Simulation summary

## WS2/ZrSe3 heterobilayer
r2SCAN+rVV10 with HSE06 band edges results
remark: this method failed a lab check: barrier for holes
Ev(ZrSe3) - Ev(WS2): 0.028 eV

## F-43m GaSb(110) on I-42d AgGaTe2(110)
r2SCAN+rVV10 with dielectric-dependent hybrid r2SCAN band edges results
remark: not checked against measurements
Ev(GaSb) - Ev(AgGaTe2): 0.54 eV
Ec(GaSb) - Ec(AgGaTe2): -0.04 eV

## Sb(0001) on an A-type sesquioxide-type La2O3(0001) substrate
r2SCAN+rVV10 with HSE06 band edges results
Ec − EF at the interface: 3.13 eV

## RbH(100) [Fm-3m] grown on KGa3(112) [I-4m2]
r2SCAN+rVV10 results
work of separation: 0.43 J/m^2
shortest film–substrate distance: 1.62 Å
interface dipole: -1.94 eV

## BaMoO4(001) [I41/a] grown on Sb2Se3(100) [Pnma]
r2SCAN+rVV10 results
work of separation: 0.27 J/m^2
shortest film–substrate distance: 2.88 Å
interface dipole: 0.01 eV

## MoSi2(001) [I4/mmm] grown on YH2(111) [Fm-3m]
r2SCAN+rVV10 results
work of separation: 2.41 J/m^2
shortest film–substrate distance: 1.69 Å
contact potential difference: 1.71 eV

## Ni2Si(100) [Pnma] grown on Ba2PCl(10-14) [R-3m]
r2SCAN+rVV10 results
remark: this method failed a lab check: work of separation
work of separation: 1.54 J/m^2

## Ag(100) [Fm-3m] grown on LuS(100) [Fm-3m]
r2SCAN+rVV10 results
work of separation: 1.43 J/m^2
shortest film–substrate distance: 2.90 Å
contact potential difference: 1.88 eV

## VCoSi–AlP(001) interface
r2SCAN with HSE06 band edges results
remark: this method failed its lab check
Ec − EF at the interface: 0.87 eV
EF − Ev at the interface: 1.38 eV

## Pnma Ca2Si(100) on Fm-3m MgO(100)
r2SCAN+rVV10 with HSE06 band edges results
Ev(Ca2Si) - Ev(MgO): 4.31 eV
Ec(Ca2Si) - Ec(MgO): -1.71 eV

## K(110) [Im-3m]/B4C(010) [Cm] contact
r2SCAN+rVV10 with HSE06 band edges results
remark: this method failed a lab check: a barrier's change between two metals on one substrate
Ec − EF at the interface: 2.21 eV
EF − Ev at the interface: 1.58 eV

## Im-3m W(100) on Fm-3m TbN(100)
r2SCAN+rVV10 results
shortest film–substrate distance: 2.11 Å
interface dipole: 1.59 eV

## Ga0.6Be0.4O0.79N0.34 gate dielectric on GaN
r2SCAN results
remark: a learned potential made the glass
density ρ of the insulating film: 4.182 g/cm^3
optical permittivity of the dielectric: 3.559

## Rh(001) on B2O3(01−11) (trigonal boria structure)
r2SCAN+rVV10 results
remark: this method failed a lab check: a work of adhesion's change between two substrates
work of separation: 0.61 J/m^2
interfacial work of adhesion (bounded above by 2γ of the metal): 0.61 J/m^2
wetting angle θ: 143 degrees

## WIr3 on SiGe(110)
r2SCAN results
interface energy: 0.80 J/m^2

## Zr3Au–GaP(100) interface
r2SCAN results
interface energy: -0.36 J/m^2

## film of GeTe(11-20) [R3m] on SiC(110) [F-43m]
r2SCAN+rVV10 with HSE06 band edges results
Ev(GeTe) - Ev(SiC): 1.28 eV
Ec(GeTe) - Ec(SiC): -0.24 eV

## film of AlP(110) [F-43m] on AlInN2(100) [Pmc21] [wurtzite (11-20)]
r2SCAN+rVV10 with HSE06 band edges results
Ev(AlP) - Ev(AlInN2): 0.96 eV
Ec(AlP) - Ec(AlInN2): 0.72 eV

## TaGe2(0001) [P6222] grown on Ti3Al(0001) [P63/mmc]
r2SCAN+rVV10 results
work of separation: 4.59 J/m^2
shortest film–substrate distance: 2.64 Å
contact potential difference: 0.14 eV

## PrCd(111) [Pm-3m]/TiO2(101) [P42/mnm] contact
r2SCAN+rVV10 with HSE06 band edges results
remark: this method failed a lab check: a barrier's change between two metals on one substrate; 4f levels left out
Ec − EF at the interface: 0.44 eV
EF − Ev at the interface: 2.93 eV

## MnIr(112) [P4/mmm] grown on SrCN2(01-12) [R-3m]
r2SCAN+rVV10 results
shortest film–substrate distance: 2.05 Å
interface dipole: 1.64 eV

## ZrB2 on InAlAs2(110)
r2SCAN with HSE06 band edges results
remark: this method failed a lab check: a barrier's change between two contacts on one III–V crystal; this method failed a lab check: a barrier's change between two nitrides or other such compounds on Si or Ge
Ec − EF at the interface: 0.46 eV
EF − Ev at the interface: 0.90 eV

## film of K2HgO2(001) [I4/mmm] on RbH(100) [Fm-3m]
r2SCAN+rVV10 with HSE06 band edges results
Ev(K2HgO2) - Ev(RbH): -0.15 eV
Ec(K2HgO2) - Ec(RbH): -0.77 eV

## V3Sb(100) [Pm-3n] grown on Ni3B(001) [Pnma]
r2SCAN+rVV10 results
work of separation: 4.57 J/m^2
shortest film–substrate distance: 2.17 Å
contact potential difference: -1.29 eV